First-principles data

Q: What does r2SCAN+rVV10 give for Sc₇CBr₁₂ in #146?
A: The Vzz(C) is -0.043 ×10²¹ V/m² and the quadrupole asymmetry parameter for carbon is 0.14.